Computed values

* Sc3Zr, (0001) film, about 8 Å thick, with Hf for the outermost Sc: HSE06 calculated bandgap 0.00 eV
* Ba2Ag4Ga3Al [C222], Cu substituting for Ag (site 1 of 3), 1 in 12: rev-vdW-DF2 (remark: doubtful: it includes the strain energy of another functional's geometry) substitution energy E_sub 0.11 eV